Computed values

We ran r2SCAN on magnesium acetylide (space group P4<sub>2</sub>/mnm, tetragonal) and found that its net moment is 0.00 μB/atom.

When Ni2Se (space group Cmcm) is calculated with r²SCAN+rVV10 (remark: the magnetic order is undecided), the net moment is 0.00 μB/atom.